Calculated properties

According to TASK, O substituted for the threefold N of a dangling bond backed by two Si and one Ga, near the interface of Si<sub>3</sub>N<sub>4</sub> with the polar faces of Al<sub>0.25</sub>Ga<sub>0.75</sub>N (1.4 Å into the amorphous Si3N4 from interface 1, the metal face, (0001), of Al0.25Ga0.75N against Si3N4) (remark: one site in one model; one charge is only metastable; the glass itself may hold the carrier; the defect moves or rebonds away from this site; the carrier is trapped on other atoms nearby; the same calculation in HSE06 missed its lab check) has a Fermi level position above the Al<sub>0.25</sub>Ga<sub>0.75</sub>N VBM where the stable charge state changes between +1 and 0 of 0.55 eV.